Formula; Space group; Functional; Remark; Result
LiTlPdF₆; P4₂nm, #102; DFT-r2SCAN; -; mean spins with what they induce (Pd) 2 μB
CuSn(BO₃)₂; P-1, #2; r2SCAN+U; -; mean spins with what they induce (Cu) 1 μB
SrNi₃Ti₄O₁₂; Im-3, #204; r2SCAN+U; -; mean spins with what they induce (Ni) 2 μB
CaRuO3; R-3; DFT-r2SCAN; -; mean spins with what they induce (Ru) 1.67 μB
GdRuO4; C2/c; DFT-r2SCAN; -; "mean spins with what they induce (Gd) 7 μB; mean spins with what they induce (Ru) 3 μB"
Tl₂MnAuBr₆; P1, #1; r2SCAN+U+rVV10; -; mean spins with what they induce (Mn) 4 μB
NaGdP₂S₆; P-1, #2; DFT-r2SCAN; -; mean spins with what they induce (Gd) 7 μB
Rb₃CoO₂; Pnma, #62; DFT-r2SCAN; -; mean spins with what they induce (Co) 2 μB
La₂CrVS₆; P2₁/c, #14; DFT-r2SCAN; -; "mean spins with what they induce (Cr) 3 μB; mean spins with what they induce (V) 2 μB"
La8FeIn2; C2/m; DFT-r2SCAN; With all its spins parallel, the crystal lies 6.3 meV per spin above this order in r2SCAN, which is far less than in the model. So its spins don't follow the model, and none of these values can be relied on; mean spins with what they induce (Fe) 1.07 μB
Ca₃Ni₃PdO₈; R-3m, #166; r2SCAN+U; -; mean spins with what they induce (Ni) 2 μB
K₃Li₂NbF₉; P-3m1, #164; DFT-r2SCAN; -; mean spins with what they induce (Nb) 1 μB
ScFeRhSi₂; I-4m2, #119; DFT-r2SCAN; With all its spins parallel, the crystal lies 30 meV per spin above this order in r2SCAN, which is far less than in the model. So its spins don't follow the model, and none of these values can be relied on; mean spins with what they induce (Fe) 1.01 μB
Na₂AgOsCl₈; P2/m, #10; r2SCAN+rVV10; -; mean spins with what they induce (Os) 2.9 μB
Fr₂VCl₆; I4/mmm, #139; r2SCAN+U+rVV10; -; mean spins with what they induce (V) 1 μB
Rb₂VI₅Br; Fmm2, #42; DFT-r2SCAN; -; mean spins with what they induce (V) 1.05 μB